| formula | theory | remark | result |
|---|---|---|---|
| RuO<sub>2</sub>(100) (P4<sub>2</sub>/mnm)/CsPbCl<sub>3</sub>(110) (Pm-3m) | r2SCAN+rVV10 | this method failed a lab check: work of separation | separation work 0.86 J/m2 |
| C2/c Nb2O5(111) on I-42d SiO2(110) | r2SCAN+rVV10 with HSE06 band edges | - | valence band discontinuity ΔE<sub>v</sub> (positive if higher in Nb<sub>2</sub>O<sub>5</sub>) 0.98 eV |
| SrHfO<sub>3</sub>(010) (Pnma)/WN(10-12) (P-6m2) | r2SCAN+rVV10 | an idealized interface; this method failed its lab check | ion-clamped inverse interfacial capacitance C<sub>i</sub>⁻¹ -1.5 m²/F; ΔEOT in the optical (ion-clamped) limit -0.5 Å |
| 1L PtSe<sub>2</sub> supported on W(100) | r2SCAN+rVV10 | the sheet didn't stay whole | ideal work of separation (unrelaxed) 5.021 J/m2; interlayer distance 1.814 Å; work function Φ of the contact 4.223 eV; sheet-induced vacuum level shift 0.782 eV |